- wurtzite AlN in P63mc, Be on Al's site next to a vacancy of Al, net spin 1 μB at charge -1 and 0 μB at charge -2: DD-r2SCAN (remark: the spin is unsure; may be a broken-symmetry spin state; the pair isn't bound at some charges; such values missed their lab check) energy released on relaxing charge state -1 from the equilibrium geometry of charge state -2 to its own 0.74 eV, Huang–Rhys factor for lattice relaxation after the charge-state change -2 → -1, evaluated in charge state -1 10, ħω_eff, charge state q = -1, along the -1/-2 configuration coordinate 65 meV, energy released on relaxing charge state -2 from the equilibrium geometry of charge state -1 to its own 0.79 eV, Huang–Rhys factor for lattice relaxation after the charge-state change -1 → -2, evaluated in charge state -2 10, ħω_eff, charge state q = -2, along the -1/-2 configuration coordinate 69 meV
- the gas-phase silylation CoCp2 + SiH4 → Co(SiH3)Cp + CpH: ωB97X-D3(BJ) ΔS‡(298 K, 1 bar) relative to separated reactants on the doublet surface -142.8 J/(mol K), zero-point vibrational energy contribution to the enthalpy of activation from separated reactants along the doublet path 5.0 kJ/mol
- 4H-silicon carbide, point defect Ir<sub>C</sub>, 4H phase, carbon k position, q = +1, orientation-averaged, no scattering by free electrons or holes: PBEsol (partly with r2SCAN force constants) + T-matrix and Boltzmann transport (remark: the same calculation in r2SCAN missed its lab check on dopants that give free carriers; the defect's scattering is probably a little low; from a small supercell, whose images affect the defect strongly) number density of defects degrading the 300 K lattice thermal conductivity by 10% 1.7e+18 cm^-3, number density of defects degrading the 300 K lattice thermal conductivity by 50% 3.3e+19 cm^-3
- tungsten in Im-3m, Al randomly substituted for W, concentration of 12.0 per 100 host sites: r2SCAN on PBEsol geometries Fermi-level DOS per atom 0.44 states/(eV atom)